Calculated properties

When FeIrAl₂ in I4/mmm is calculated with r2SCAN meta-GGA, the bulk modulus K is 199 GPa.
When cubic gadolinium digermanate is calculated with r2SCAN meta-GGA, the bulk modulus K is 210 GPa.
We ran r2SCAN+U on LaVF₅ in C2/c and found that its bulk modulus K is 81 GPa.
When BaMg₂GaGe in I4mm is calculated with r2SCAN meta-GGA, the bulk modulus K is 45 GPa.
When YIrAl2 in Cmcm is calculated with r2SCAN meta-GGA, the bulk modulus K is 101 GPa.
When hedyphane (Ca₂Pb₃(AsO₄)₃Cl) is calculated with r2SCAN meta-GGA, the bulk modulus K is 67 GPa.
When NaFe(SO4)2 in C2/m is calculated with r2SCAN+U, the bulk modulus K is 44 GPa.
We ran r2SCAN meta-GGA on HfZrBiP in P6₃mc and found that its bulk modulus K is 116 GPa.
When Sn₃TeSe₈ in R3̄m is calculated with r2SCAN+rVV10, the bulk modulus K is 30 GPa.
When potassium calcium bromide in Pnma is calculated with r2SCAN+rVV10, the bulk modulus K is 22 GPa.
When KPO₂NH in R3̄ is calculated with r2SCAN meta-GGA, the bulk modulus K is 36 GPa.
We ran r2SCAN meta-GGA on GdRu2Si2 in I4/mmm and found that its bulk modulus K is 155 GPa.